Computed values

La<sub>4</sub>RhSn (space group #11) | r2SCAN | d<sub>NN</sub>(La–Rh) 2.79 Å | d<sub>NN</sub>(La–Sn) 3.30 Å
CaLaIrO6 (space group P-31c) | r2SCAN | d<sub>NN</sub>(Ir–O) 1.90 Å | d<sub>NN</sub>(Ca–O) 2.30 Å | d<sub>NN</sub>(La–O) 2.43 Å
RaSrSe<sub>2</sub> (space group #166) | r2SCAN+rVV10 | d<sub>NN</sub>(Sr–Se) 3.17 Å | d<sub>NN</sub>(Ra–Se) 3.36 Å
MgBeTe<sub>2</sub> (space group #115) | r2SCAN+rVV10 | d<sub>NN</sub>(Be–Te) 2.50 Å | d<sub>NN</sub>(Mg–Te) 2.75 Å
CrZrO<sub>4</sub> (space group #1) | r2SCAN+U | d<sub>NN</sub>(Cr–O) 1.79 Å | d<sub>NN</sub>(Zr–O) 2.02 Å
CsLiSeO4 (space group P31c) | r2SCAN | d<sub>NN</sub>(Se–O) 1.64 Å | d<sub>NN</sub>(Li–O) 1.94 Å | d<sub>NN</sub>(Cs–O) 3.13 Å
La6Mg23As (space group Fm-3m) | r2SCAN | d<sub>NN</sub>(Mg–Mg) 2.99 Å | d<sub>NN</sub>(La–As) 3.03 Å
ZnPd<sub>2</sub>AuO<sub>6</sub> (space group #65) | r2SCAN | d<sub>NN</sub>(Au–O) 1.96 Å | d<sub>NN</sub>(Pd–O) 2.03 Å | d<sub>NN</sub>(Zn–O) 2.19 Å
NbV<sub>2</sub>Al (space group #123) | r2SCAN | d<sub>NN</sub>(Nb–V) 2.72 Å | d<sub>NN</sub>(V–Al) 2.72 Å
Rb<sub>3</sub>CaHg<sub>2</sub>F<sub>9</sub> (space group #164) | r2SCAN | d<sub>NN</sub>(Ca–F) 2.21 Å | d<sub>NN</sub>(Hg–F) 2.27 Å | d<sub>NN</sub>(Rb–F) 3.12 Å
FrNa2TaSe4 (space group I-42m) | r2SCAN+rVV10 | d<sub>NN</sub>(Ta–Se) 2.40 Å | d<sub>NN</sub>(Na–Se) 2.92 Å | d<sub>NN</sub>(Fr–Se) 3.66 Å
La<sub>8</sub>Al<sub>3</sub>Ge<sub>9</sub> (space group #12) | r2SCAN | d<sub>NN</sub>(Ge–Ge) 2.64 Å | d<sub>NN</sub>(Al–Ge) 2.72 Å | d<sub>NN</sub>(La–Ge) 3.13 Å
Pt<sub>8</sub>In<sub>2</sub>Sb (space group #123) | r2SCAN | d<sub>NN</sub>(Pt–Sb) 2.68 Å | d<sub>NN</sub>(Pt–Pt) 2.83 Å | d<sub>NN</sub>(Pt–In) 2.84 Å
CaAg2AlS4 (space group I-42m) | r2SCAN | d<sub>NN</sub>(Al–S) 2.26 Å | d<sub>NN</sub>(Ag–S) 2.53 Å | d<sub>NN</sub>(Ca–S) 2.90 Å
SrCa<sub>2</sub>Ag<sub>2</sub>Sn<sub>2</sub> (space group #166) | r2SCAN | d<sub>NN</sub>(Ag–Sn) 2.85 Å | d<sub>NN</sub>(Ca–Sn) 3.15 Å | d<sub>NN</sub>(Sr–Ag) 3.58 Å
CsKAu<sub>4</sub>P<sub>2</sub> (space group #119) | r2SCAN+rVV10 | d<sub>NN</sub>(Au–P) 2.32 Å | d<sub>NN</sub>(K–Au) 3.73 Å | d<sub>NN</sub>(Cs–Au) 3.76 Å
Y<sub>2</sub>PtSi<sub>3</sub> (space group #69) | r2SCAN | d<sub>NN</sub>(Si–Si) 2.33 Å | d<sub>NN</sub>(Pt–Si) 2.34 Å | d<sub>NN</sub>(Y–Si) 3.09 Å | d<sub>NN</sub>(Y–Pt) 3.11 Å
AgGa4Al7 (space group P-3m1) | r2SCAN | d<sub>NN</sub>(Ag–Al) 2.81 Å | d<sub>NN</sub>(Al–Al) 2.81 Å | d<sub>NN</sub>(Ga–Al) 2.82 Å
Cs<sub>4</sub>PbCl<sub>6</sub> (space group #167) | r2SCAN+rVV10 | d<sub>NN</sub>(Pb–Cl) 2.89 Å | d<sub>NN</sub>(Cs–Cl) 3.41 Å
Sr8AgN2 (space group #12) | r2SCAN+rVV10 | d<sub>NN</sub>(Sr–N) 2.35 Å | d<sub>NN</sub>(Sr–Ag) 3.12 Å
Li<sub>2</sub>Ca<sub>3</sub>NpO<sub>6</sub> (space group #12) | r2SCAN | d<sub>NN</sub>(Np–O) 2.24 Å | d<sub>NN</sub>(Ca–O) 2.33 Å | d<sub>NN</sub>(Li–O) 2.34 Å
Sc<sub>5</sub>In<sub>2</sub> (space group #166) | r2SCAN | d<sub>NN</sub>(Sc–In) 2.93 Å
CaMg<sub>3</sub>In<sub>7</sub> (space group #63) | r2SCAN | d<sub>NN</sub>(Mg–In) 2.99 Å | d<sub>NN</sub>(In–In) 3.07 Å | d<sub>NN</sub>(Ca–In) 3.29 Å
MgFe<sub>2</sub>I<sub>8</sub> (space group #12) | r2SCAN+U+rVV10 | d<sub>NN</sub>(Fe–I) 2.50 Å | d<sub>NN</sub>(Mg–I) 2.91 Å
C11H12N4O (space group C2/c) | r2SCAN+rVV10 | d<sub>NN</sub>(H–N) 1.01 Å | d<sub>NN</sub>(C–H) 1.08 Å | d<sub>NN</sub>(C–O) 1.26 Å | d<sub>NN</sub>(C–N) 1.33 Å | d<sub>NN</sub>(C–C) 1.38 Å
Cs<sub>3</sub>MoCl<sub>6</sub> (space group #163) | r2SCAN+U+rVV10 | d<sub>NN</sub>(Mo–Cl) 2.49 Å | d<sub>NN</sub>(Cs–Cl) 3.38 Å
K<sub>2</sub>AgAsCl<sub>6</sub> (space group #148) | r2SCAN+rVV10 | d<sub>NN</sub>(As–Cl) 2.50 Å | d<sub>NN</sub>(Ag–Cl) 2.66 Å | d<sub>NN</sub>(K–Cl) 3.14 Å
VRuRhPt (space group #47) | r2SCAN | d<sub>NN</sub>(Rh–Pt) 2.66 Å | d<sub>NN</sub>(V–Ru) 2.66 Å
C<sub>2</sub>H<sub>14</sub>N<sub>2</sub>O<sub>6</sub>P<sub>2</sub> (space group #14) | r2SCAN+rVV10 | d<sub>NN</sub>(H–O) 1.02 Å | d<sub>NN</sub>(H–N) 1.04 Å | d<sub>NN</sub>(C–H) 1.09 Å | d<sub>NN</sub>(H–P) 1.40 Å | d<sub>NN</sub>(P–O) 1.51 Å
alpha-Bi(SeO<sub>3</sub>)Cl | r2SCAN | d<sub>NN</sub>(Se–O) 1.71 Å | d<sub>NN</sub>(Bi–O) 2.18 Å | d<sub>NN</sub>(Bi–Cl) 2.72 Å
SrMgGa2Al (space group I-4m2) | r2SCAN | d<sub>NN</sub>(Ga–Ga) 2.55 Å | d<sub>NN</sub>(Ga–Al) 2.72 Å | d<sub>NN</sub>(Mg–Ga) 2.72 Å | d<sub>NN</sub>(Sr–Ga) 3.36 Å
SrIn<sub>2</sub>As (space group #38) | r2SCAN+rVV10 | d<sub>NN</sub>(In–As) 2.83 Å | d<sub>NN</sub>(Sr–As) 3.13 Å